Calculated properties

A free-standing 1.24 nm thick (111) film of TiSi2 (Fddd) (with a the shortest axis and c the longest, 20 atomic layers, both faces Si-terminated and cut 0.28 Å above the next Si layer, with 4.4 Cl atoms/nm² adsorbed in an ordered layer on the top face, 300 K, current along [10-1]) was studied in RPBE on rescaled r²SCAN geometries (remark: not checked against measurements; for the clean film: partly reconstructed from the ideal cut), where its ratio to the clean film's ballistic conductance (along the same crystal direction) equals 0.977.

Within r²SCAN on rescaled PBEsol geometries, a freestanding 1.19 nm (0001) film of Co (P6₃/mmc, #194) (6-atomic-layer slab, ordered N adsorption on the top side at a coverage of 9.6 × 10¹⁴ atoms/cm², conduction along [112̄0] at 300 K) (remark: not checked against measurements; for the clean film: a lower magnetic state may have been missed) is found to have a ratio to the clean film's ballistic conductance (along the same crystal direction) of 0.776.

A free-standing 1.14 nm thick (001) film of TaP (I41md) (8 atomic layers, unlike faces with the top one Ta-terminated, with 9 Cl atoms/nm² adsorbed in an ordered layer on the top face, 300 K, current along the less conductive in-plane <100> axis) was studied in PBEsol on rescaled r²SCAN geometries (remark: not checked against measurements; for the clean film: functionals differ widely on its moments), where its ratio to the clean film's ballistic conductance (along the same crystal direction) equals 0.583.